DFT results

Compound	Symmetry	Case	Theory	Surface energy σ [J m-2]
Ga<sub>5</sub>Ge	#65	(010) surface plane, 17.9 Å slab	DFT (PBEsol)	0.7